DFT results

[HSE06+D3(BJ)] VPtS4 (space group Cm), spins parallel: magnetic moment = 0.17 μB per atom
[r²SCAN] Mn2ZnGa (space group I4/mmm): magnetic moment = 0.00 μB per atom
[HSE06] NbFeIr2 (space group P4/mmm): magnetic moment = 0.71 μB per atom
[LDA] YCrNi6 (space group P4/mmm): magnetic moment = 0.17 μB per atom